PBE+D3(BJ) gives Sn3ZnO4 [Pmm2] (-0.75% biaxial strain in the (001) plane) a longest O–X distance (X = first-shell neighbor) of 2.239 Å and an ε$_{zz}$ (z normal to the (001) plane) of 0.262 %.

DFT (PBE) predicts that V$_6$O$_{13}$ [C2/m, monoclinic] (under biaxial strain of -1.5% in the (001) plane) has a longest O–X distance (X = first-shell neighbor) of 2.071 Å and an ε$_{zz}$ (z normal to the (001) plane) of 1.854 %.

DFT (PBEsol) gives SnSi$_2$O$_6$ [C222, orthorhombic] (ε_[010] = +1%, uniaxial) a longest O–X distance (X = first-shell neighbor) of 1.623 Å and an average transverse strain of -0.325 %.

DFT (PBE) predicts that Ca$_2$WMoO$_8$ [C2, monoclinic] (under biaxial strain of -0.5% in the (010) plane) has a longest O–X distance (X = first-shell neighbor) of 1.930 Å and an ε$_{zz}$ (z normal to the (010) plane) of 0.795 %.

DFT (PBE) gives Rb6GaAlO6 [Cm] (-1.2% biaxial strain in the (001) plane) a longest O–X distance (X = first-shell neighbor) of 1.969 Å and an ε$_{zz}$ (z normal to the (001) plane) of 1.409 %.

PBE+D3(BJ) gives SnO [Cmc21] a longest O–X distance (X = first-shell neighbor) of 2.423 Å.

DFT (PBE) gives MnVO$_4$ [P2$_1$/c, monoclinic] (under biaxial strain of +2.4% in the (010) plane) a longest O–X distance (X = first-shell neighbor) of 1.987 Å and an ε$_{zz}$ (z normal to the (010) plane) of -3.064 %.

DFT (PBE) predicts that NbWO4 [Pmn21] (+2.4% biaxial strain in the (001) plane) has a longest O–X distance (X = first-shell neighbor) of 2.101 Å and an ε$_{zz}$ (z normal to the (001) plane) of -2.875 %.

DFT (PBE) gives KLaZr$_2$O$_6$ [Pmma, orthorhombic] (under biaxial strain of -0.75% in the (001) plane) a longest O–X distance (X = first-shell neighbor) of 2.397 Å and an ε$_{zz}$ (z normal to the (001) plane) of 0.517 %.

DFT (PBEsol) predicts that LiMnO$_2$ [Fddd, orthorhombic] (under biaxial strain of -0.75% in the (001) plane) has a longest O–X distance (X = first-shell neighbor) of 2.333 Å and an ε$_{zz}$ (z normal to the (001) plane) of 1.024 %.

DFT (PBE) gives Hf$_3$ZrO$_8$ [Amm2, orthorhombic] (ε_[001] = +1%, uniaxial) a longest O–X distance (X = first-shell neighbor) of 2.076 Å and an average transverse strain of -0.093 %.

DFT (PBEsol) predicts that CaV$_2$O$_6$ [C2/m, monoclinic] (ε_[001] = +0.5%, uniaxial) has a longest O–X distance (X = first-shell neighbor) of 1.995 Å.

DFT (PBE) predicts that ScTaO$_4$ [P2$_1$, monoclinic] (ε_[100] = +1%, uniaxial) has a longest O–X distance (X = first-shell neighbor) of 2.228 Å and an average transverse strain of -0.265 %.

DFT (r2SCAN) gives Pb2ZrTiO6 [Pmm2] (-1% biaxial strain in the (001) plane) a longest O–X distance (X = first-shell neighbor) of 2.105 Å.

DFT (LDA) gives V$_2$TaNbO$_8$ [C2/m, monoclinic] (under biaxial strain of +3% in the (100) plane) a longest O–X distance (X = first-shell neighbor) of 2.014 Å and an ε$_{zz}$ (z normal to the (100) plane) of -4.106 %.

DFT (PBE) predicts that HfSi$_3$O$_8$ [P2, monoclinic] (under biaxial strain of +1.5% in the (001) plane) has a longest O–X distance (X = first-shell neighbor) of 2.020 Å and an ε$_{zz}$ (z normal to the (001) plane) of -0.931 %.